With DFT-r2SCAN, we obtain for K2SnSeTe (space group #11) a lattice parameter a of 9.202 Å, a b lattice parameter of 4.480 Å, a length of lattice vector c of 9.788 Å, a ρ_calc of 3.400 g/cm^3, a mean nearest-neighbor separation of 2.942 Å and a lattice angle β of the conventional cell of 102.4 deg.